LiFe(SO4)F in P-1 was studied in r²SCAN+U, where its calculated least direct gap equals 2.87 eV.

Within DFT (r2SCAN), RuAl2Sn4 in C2 is found to have a volume of 26.1 Å³ per atom.

MgNb2O4 in Pbcm was studied in DFT (r2SCAN), where its net magnetic moment equals 0.00 μB per atom.

Sc16IrGa6Al9 in Fm-3m was studied in DFT (r2SCAN), where its bulk modulus equals 84 GPa.